DFT results

formula	symmetry	functional	remark	E_f [eV/atom]
TcNBr	P-6m2	rVV10	-	0.38
SnAgFeSb	Pmn2_1	LDA	doubtful: it includes the strain energy of another functional's geometry	0.27